Calculated properties

In5P3Te3 (Pmm2) / r²SCAN+rVV10 / bulk modulus B0 46 GPa